First-principles data

We ran rev-vdW-DF2 on the Sn3Si(110) surface [I-42d, no. 122] (11.2 Å thick film) and found that its vacuum work function is 4.4 eV. We ran PBEsol on a neutral Hg-on-Se antisite in Cd2HgSeTe2 [P3m1] (24-atom cell) and found that its mean outward relaxation of the nearest neighbours around the defect is 0.155 Å and its maximum change in position of a host atom is 0.302 Å. When the NbMoN2(11-20) surface [P-6m2, no. 187] (5.9 Å thick film) is calculated with PW91 (remark: doubtful: it includes the strain energy of another functional's geometry), the γ_surf is 1.8 J m-2. When a sheet of BiSbSe3 is calculated with PBE, the electron affinity χ is 5.0 eV. When a freestanding sheet of TaSSe [P6_3mc, no. 186] (1 monolayer) is calculated with PBE+D3(BJ), the cleaving energy is 0.6 J m-2. When Nb2AsP [Imm2, no. 44] is calculated with r2SCAN, the volume is 17 Å^3/atom. We ran PBE on Ga2Al3Sb5 [Cm] and found that its a is 14.60 Å, its unit-cell parameter b is 4.408 Å and its lattice constant c is 10.78 Å. When the (100) surface of CdZn2S3 [I-4m2] (3.9 Å film) is calculated with PBE, the average nearest-neighbor distance ⟨dNN⟩ is 2.306 Å, the vertical distance between the film's topmost and bottommost nuclei is 2.379 Å and the shortest interatomic distance d_min is 2.263 Å. When a neutral Se-on-Te antisite (next to 1 Bi and 2 Sb) in a sheet of Bi2Sb2SeTe5 (20-atom cell) is calculated with PW91 (remark: doubtful), the VBM depth below vacuum is 5.3 eV. When Bi2O2Se (bismuth oxyselenide) [I4/mmm, no. 139] is calculated with HSEsol, the computed direct gap Eg,dir is 1.991 eV. We ran r2SCAN on neutral antisite Ti on the Ta sublattice in TiTaSi4 [F222, no. 22] (36-atom simulation cell) and found that its mean outward relaxation of the nearest neighbours around the defect is -0.023 Å and its maximum change in position of a host atom is 0.049 Å. When a Se-on-I substitution in Sr2H3I [P-3m1, no. 164] (on 1 of 4 sublattice sites) is calculated with RPBE (remark: doubtful: it includes the strain energy of another functional's geometry), the ΔE_sub is 1.0 eV. When the LiCoAs(001) surface [P4/nmm, no. 129] (12.1 Å thick film) is calculated with PBEsol (remark: doubtful), the vertical distance between the film's topmost and bottommost nuclei is 9.948 Å. When the WCrSi4(100) surface [C2/m, no. 12] (3.8 Å thick film) is calculated with r2SCAN (remark: doubtful), the computed band-gap energy is 0.0 eV. We ran LDA on a freestanding sheet of Bi2Te2Se [R-3m, no. 166] (layer count 3) and found that its VBM depth below vacuum is 5.2 eV. We ran PBE on HfTiN2 [P4/mmm] (under +2% of biaxial strain in the (001) plane) and found that its density of states within about 0.4 eV of the Fermi energy is 0.413 states/eV per atom. We ran LDA on the (001) surface of PdSe2 [Pa-3] (12.5 Å film) and found that its density of states within about 0.2 eV of the Fermi energy is 0.471 states/eV per atom. We ran PBEsol on an Ir-on-Fe substitution in loellingite iron diarsenide (on 1 of 8 sublattice sites) and found that its ΔE_sub is -0.1 eV. When a N-on-C substitution (site 1 of 6) in TaSiC2 [P3m1, no. 156] (on 1 of 24 sublattice sites) is calculated with r2SCAN, the density of states within about 0.4 eV of the Fermi energy is 0.145 states/eV per atom. We ran optB86b-vdW on the (110) surface of MnCo [Pm-3m] (6.0 Å film) and found that its density of states within about 0.2 eV of the Fermi energy is 1.226 states/eV per atom, its spin polarization P close to the Fermi level is 24.16 % and its maximum spin magnetic moment on a single atom is 3.145 μB. When the TaVO5(010) surface [P2_1/m, no. 11] (9.3 Å thick film) is calculated with PBEsol, the electron affinity χ is 5.3 eV. When Ag6AsPS8 [Pm, no. 6] is calculated with r2SCAN, the orientationally averaged effective hole mass (harmonic average) is 0.882 m0. When In6AlGaP8 [Pm, no. 6] is calculated with r2SCAN (remark: doubtful: it includes the strain energy of another functional's geometry), the formation enthalpy is -0.4 eV atom⁻¹. We ran r2SCAN on the (11-20) surface of Sn2Si3C2Ge3 [R3m] (5.6 Å film) and found that its density of states within about 0.2 eV of the Fermi energy is 0.355 states/eV per atom. When the Sr2CoReO6(100) surface [I4/m, no. 87] (5.6 Å thick film) is calculated with PBE (remark: not the ground state), the average nearest-neighbor distance ⟨dNN⟩ is 1.922 Å, the vertical distance between the film's topmost and bottommost nuclei is 5.449 Å and the shortest interatomic distance d_min is 1.760 Å. When an I-on-Te substitution (site 3 of 5) in Ge2InSbTe5 [P3m1, no. 156] (on 1 of 20 sublattice sites) is calculated with r2SCAN+rVV10, the ΔE_sub is -0.1 eV. We ran PET-OMAD-S (machine-learned potential) on Zn3S2Se [P3m1, no. 156] and found that its formation enthalpy is -0.8 eV atom⁻¹. We ran r2SCAN on a neutral Si interstitial in Ge5Si3 [R3m] (32-atom cell, Si-rich) (remark: doubtful) and found that its energy of formation is 4.2 eV. We ran r2SCAN on MgRuSn4 [I4/mcm, no. 140] (remark: doubtful) and found that its density of states within about 0.4 eV of the Fermi energy is 0.176 states/eV per atom. We ran r2SCAN on a Ga-on-Li substitution in LiZn3 [P6_3/mmc, no. 194] (on 1 of 6 sublattice sites) and found that its a is 5.468 Å, its lattice constant c is 4.314 Å, its average of the 12 shortest interatomic distances from the doping site is 2.738 Å and its relative change in volume per atom is 1.254 %. When the (110) surface of tetragonal SrC2 [I4/mmm] (14.6 Å film) is calculated with PBEsol, the VBM depth below vacuum is 4.6 eV. We ran HSE06@PBE on WMo3S2Se6 [Cm, no. 8] and found that its computed width of the largest electronic gap close to EF is 1.325 eV and its computed highest occupied to lowest unoccupied eigenvalue gap is 1.325 eV.